First-principles data

Compound	Space group	System	Theory	Remark	Magnetic moment [μB/atom]
perovskite KNiF$_3$	Pm-3m, cubic	(001) biaxial strain, ε = +1.5%	TPSS	-	0.00
Re$_3$Pt$_{12}$Co	P4/mmm, tetragonal	-	HSE06	-	0.65
Y2FeC	Immm	spins ferromagnetic	LDA	-	0.12
Fe2PdPtTe8	C2/m	+2% biaxial strain in the (001) plane	v2-sregTM	-	0.17
BaLaNiSbO6	Cm	-	M08-SO	-	0.20
MnFeCo$_{20}$Pt$_2$	Amm2, orthorhombic	-	PBEsol	doubtful: the cells may be in different spin or electronic states, so their differences needn't come from the stated change	1.54
NaCuCoTeSe	P3m1, trigonal	fixed NaCuMnTeSe cell	r²SCAN	-	0.55
Nb$_2$Co$_4$Al$_3$	P-3m1, trigonal	-	HSEsol	-	0.75
Ti$_5$FeZn$_4$	P4/mmm, tetragonal	fixed Zr$_5$FeZn$_4$ cell	LDA	-	0.05
La$_2$NiTiO$_6$	R-3, rhombohedral	-	HSEsol	not the ground state	0.20
GdScSi	I4/mmm	+4.5% biaxial strain in the (001) plane, other dimensions held	r²SCAN	-	2.69
Ca$_3$FeRuSe$_8$	R3m, rhombohedral	-	LDA	-	0.28
VPtS$_2$Se$_2$	Pm, monoclinic	fixed TaPtS$_2$Se$_2$ cell	vdW-DF-cx	-	0.16
V$_2$FeNi$_3$	P4/mmm, tetragonal	-	r²SCAN	-	0.59
Sr$_2$FeCuO$_4$	C2/m, monoclinic	at a pressure of 4.5 GPa	PBEsol	-	0.00
Ti$_2$Co$_4$CuRh	P4/mmm, tetragonal	at a pressure of 5 GPa	r²SCAN	doubtful	0.46
Ti2CrCoPt2Al2	Pmmm	+1.5% uniaxial strain along [100]	v2-sregTM	-	0.13
IrNi$_5$	P-62m, hexagonal	(0001) biaxial strain, ε = -0.75%	PBEsol	-	0.61
Rh$_3$Ni	P6$_3$/mmc, hexagonal	at a pressure of 8 GPa	SCAN	-	0.71
NiWO4	P2/c	+4.5% uniaxial strain along [010]	WC	-	0.33
Fe$_7$Re$_6$	R-3m, rhombohedral	-	HSE06	-	1.71
MnFe$_2$PdNi$_2$	P4mm, tetragonal	-	PBEsol+SOC	-	1.82
Mn4Rh4CuIr3Si4	P-43m	-	HISS	-	1.20
NdZnAl	P-62m, hexagonal	-	r²SCAN	-	1.28